decomposition of surface-bound CH4 to surface-bound CH3 and H on Ru(0001) with 13.8 coadsorbed CH per nm², 1.02 nm² cell | rev-vdW-DF2 (remark: this method missed its lab check on clean surfaces' barriers) | reaction barrier measured from the adsorbed reactant 1.81 eV | reverse reaction barrier with respect to separately adsorbed products 0.24 eV | transition-state energy referenced to the vapour-phase reactant 1.67 eV | change in transition-state energy from the clean surface, with both energies relative to the gas 1.15 eV
SiH2F2* dissociation to SiHF2* + H* at the (110) surface of molybdenum | RPBE//rev-vdW-DF2 (remark: it probably has a faster way to split) | reaction barrier measured from the adsorbed reactant 0.04 eV | transition-state energy referenced to the vapour-phase reactant -1.39 eV